PBEsol gives a neutral Al interstitial in CdAl2S3Se (P1) (35-atom cell) a net spin magnetic moment per cell of 1 Bohr magnetons and a maximum site-projected spin moment of 0.175 Bohr magnetons.
TM predicts that a neutral Ni antisite on the Ta site in cubic TaNi₅ (F-43m, cubic) (24-atom cell) (remark: doubtful) has a net spin magnetic moment per cell of 3.131 Bohr magnetons and a maximum site-projected spin moment of 0.576 Bohr magnetons.
PBEsol predicts that a neutral vacancy on the Zn sublattice in cubic ZrTiZn₄ (F-43m, cubic) (24-atom cell) (remark: doubtful) has a net spin magnetic moment per cell of 8.263 Bohr magnetons.
PBEsol predicts that a neutral F interstitial in monoclinic ScMoO₄F (C2/m, monoclinic) (28-atom cell) has a net spin magnetic moment per cell of 1 Bohr magnetons and a maximum site-projected spin moment of 0.202 Bohr magnetons.
r2SCAN gives a Ni-on-Mn substitution in monoclinic NaMnSi₂O₆ (C2/c, monoclinic) (1 in 4) a net spin magnetic moment per cell of 13 Bohr magnetons and a maximum site-projected spin moment of 3.396 Bohr magnetons.
PBEsol predicts that a Cu-on-In substitution in monoclinic InNbO₄ (25% Cu) has a net spin magnetic moment per cell of 2 Bohr magnetons and a maximum site-projected spin moment of 0.908 Bohr magnetons.
r2SCAN predicts that a N-on-O substitution (5-fold site) in orthorhombic Na₂UO₄ (Pbam, orthorhombic) (12.5% N) (remark: doubtful) has a net spin magnetic moment per cell of 1 Bohr magnetons.
LDA gives a neutral Mo antisite on the Nb site (site 2 of 2) in trigonal ZrNb₂MoS₈ (P3m1, trigonal) (36-atom cell) (remark: doubtful) a net spin magnetic moment per cell of 0.001 Bohr magnetons.
r²SCAN+D3(BJ) gives a Ge-on-P substitution (site 2 of 2) in monoclinic CsSiP₂O₇F (P2₁, monoclinic) (1 in 8) a net spin magnetic moment per cell of 1 Bohr magnetons and a maximum site-projected spin moment of 0.636 Bohr magnetons.
PBEsol+SOC predicts that a neutral Ca vacancy (site 2 of 2) in Ca3InN3 (Cmcm) (28-atom cell) (remark: doubtful: the moment doesn't fit the electron count, so bands are partly filled on this k-mesh) has a net spin magnetic moment per cell of 1.671 Bohr magnetons, a maximum site-projected spin moment of 0.224 Bohr magnetons and a maximum absolute local orbital moment of 0.001 Bohr magnetons.
r²SCAN+rVV10 predicts that a F-on-O substitution (site 1 of 4) in pseudolyonsite (Cu₃V₂O₈) (1 in 16) (remark: not the ground state) has a net spin magnetic moment per cell of 5 Bohr magnetons and a maximum site-projected spin moment of 0.655 Bohr magnetons.
PBEsol gives a Te-on-I substitution (next to 1 Bi, 4 I, 4 O and 4 Y) in a sheet of YBiO₂I₂ (1 in 8) (remark: doubtful) a net spin magnetic moment per cell of 0.333 Bohr magnetons and a maximum site-projected spin moment of 0.192 Bohr magnetons.
r2SCAN gives a Sc-on-Hf substitution in vacancy-ordered double perovskite Rb₂HfCl₆ (Fm-3m, cubic) (1 in 4) (remark: doubtful) a net spin magnetic moment per cell of 0.500 Bohr magnetons and a maximum site-projected spin moment of 0.054 Bohr magnetons.
LDA predicts that a Fe-on-Ti substitution in trigonal TiSn₃SSe₇ (P3m1, trigonal) (1 in 4) (remark: doubtful: the moment doesn't fit the electron count, so bands are partly filled on this k-mesh) has a net spin magnetic moment per cell of 3.332 Bohr magnetons and a maximum site-projected spin moment of 2.608 Bohr magnetons.
PBEsol predicts that a neutral vacancy on the Cs sublattice in rhombohedral CsCrTe₂ (R3m, rhombohedral) (28-atom cell) (remark: doubtful: the moment doesn't fit the electron count, so bands are partly filled on this k-mesh) has a net spin magnetic moment per cell of 20.44 Bohr magnetons and a maximum site-projected spin moment of 3.155 Bohr magnetons.
PBEsol gives Pd substituting for Ge in Fe3Ge (Pm-3m) (1 in 8) (remark: doubtful) a net spin magnetic moment per cell of 53.18 Bohr magnetons.
r2SCAN gives a Pb-on-vanadium substitution in alpha-V₂O₅ (Pmmn, orthorhombic) (1 in 8) a net spin magnetic moment per cell of 1 Bohr magnetons and a maximum site-projected spin moment of 0.882 Bohr magnetons.
r2SCAN predicts that a Zn-on-Cu substitution in tetragonal Rb₂Cu₂TiS₄ (P4₂/mcm, tetragonal) (1 in 8) has a net spin magnetic moment per cell of 1 Bohr magnetons and a maximum site-projected spin moment of 0.365 Bohr magnetons.
DD-r²SCANH gives a neutral vacancy on the Rb sublattice in monoclinic CsRbAuP (P2₁/m, monoclinic) (32-atom cell) (remark: doubtful) a net spin magnetic moment per cell of 1 Bohr magnetons.
HSE06 predicts that a Cr-on-Ta substitution in trigonal HfZrTaS₆ (P3m1, trigonal) (1 in 4) (remark: doubtful) has a net spin magnetic moment per cell of 3.81 Bohr magnetons.
PBEsol gives a F-on-O substitution (site 2 of 4) in monoclinic FeNbO₄ (C2/m, monoclinic) (1 in 24) (remark: not the ground state) a net spin magnetic moment per cell of 29 Bohr magnetons and a maximum site-projected spin moment of 3.799 Bohr magnetons.
TPSS gives a neutral vacancy on the Hf sublattice (site 2 of 2) in trigonal Pb₃Hf₂SnO₉ (P3m1, trigonal) (30-atom cell) (remark: doubtful: the moment doesn't fit the electron count, so bands are partly filled on this k-mesh) a net spin magnetic moment per cell of 2.125 Bohr magnetons and a maximum site-projected spin moment of 0.674 Bohr magnetons.
r²SCAN+rVV10 predicts that a Se-on-Ru substitution in rhombohedral Ba₂LaRuO₆ (R-3, rhombohedral) (1 in 4) (remark: not the ground state) has a net spin magnetic moment per cell of 8 Bohr magnetons and a maximum site-projected spin moment of 1.643 Bohr magnetons.
PBEsol gives a neutral vacancy on the Zn sublattice in cubic Pd₂NiZn (Fm-3m, cubic) (32-atom cell) a net spin magnetic moment per cell of 6.185 Bohr magnetons and a maximum site-projected spin moment of 0.640 Bohr magnetons.
PBEsol predicts that Zn substituting for Co in Sr2CoNbO6 (Fm-3m) (1 in 4) has a net spin magnetic moment per cell of 1 Bohr magnetons and a maximum site-projected spin moment of 0.231 Bohr magnetons.
r2SCAN gives a Sn-on-Nb substitution in monoclinic Ba₂LaNbO₆ (C2/m, monoclinic) (25% Sn) a net spin magnetic moment per cell of 1 Bohr magnetons and a maximum site-projected spin moment of 0.111 Bohr magnetons.
r2SCAN gives a neutral vacancy on the Cu sublattice in orthorhombic CuGaSiO₄ (I2₁2₁2₁, orthorhombic) (28-atom cell) (remark: doubtful: the run may have ended in a false, metastable or unconverged electronic or spin state) a net spin magnetic moment per cell of 0.401 Bohr magnetons.
LDA predicts that a neutral Al antisite on the As site in rhombohedral InAl₄AsSb₄ (R3m, rhombohedral) (70-atom cell) (remark: doubtful: the moment doesn't fit the electron count, so bands are partly filled on this k-mesh) has a net spin magnetic moment per cell of 0.816 Bohr magnetons and a maximum site-projected spin moment of 0.188 Bohr magnetons.
TPSSh gives a neutral Ga antisite on the As site (site 2 of 4) in monoclinic InGa₅P₂As₄ (Cm, monoclinic) (36-atom cell) (remark: doubtful) a net spin magnetic moment per cell of 0.000 Bohr magnetons.
LDA predicts that a neutral vacancy on the Cd sublattice (site 2 of 4) in monoclinic Cd₂STe (Cm, monoclinic) (32-atom cell) has a net spin magnetic moment per cell of 0.028 Bohr magnetons and a maximum site-projected spin moment of 0.003 Bohr magnetons.
PBEsol gives a neutral vacancy on the Br sublattice in oxide argyrodite Li₆PO₅Br (52-atom cell) a net spin magnetic moment per cell of 1 Bohr magnetons and a maximum site-projected spin moment of 0.007 Bohr magnetons.
r2SCAN gives substitutional Na in 2H-Si (1 in 36) (remark: doubtful: the moment doesn't fit the electron count, so bands are partly filled on this k-mesh) a net spin magnetic moment per cell of 0.777 Bohr magnetons and a maximum site-projected spin moment of 0.052 Bohr magnetons.